HSE run on hexagonal La2O3 (P-3m1), Hf on La's site next to a vacancy of O, charge 0, spin 1/2, on the O site with 4 La at a mean 2.39 Å, about Cs symmetry, nucleus: La with 6 O at 2.37 to 2.79 Å, with the most spin, mean of 2 alike (remark: hardly checked against measurements for such a metal; this charge is never the stable one; the orbital term is left out, and may be large; the isotropic part lacks core polarization) finished: isotropic part of the ¹³⁹La hyperfine tensor = 23.8 MHz, lanthanum-139 axial hyperfine parameter b (with A∥ = a + 2b) = -6.02 MHz
DD-PBE0 on HSE06 geometries run on monoclinic ZrO2 (P21/c), La on Zr's site next to Ta on Zr's site, charge -1, spin 1/2, about C1 symmetry, nucleus: La with 7 O at 2.27 to 2.46 Å, part of the defect, 3.38 Å from the atom with the most spin (remark: hardly checked against measurements for such a metal; the isotropic part lacks core polarization) finished: isotropic part of the ¹³⁹La hyperfine tensor = 0.47 MHz, lanthanum-139 axial hyperfine parameter b (with A∥ = a + 2b) = 0.59 MHz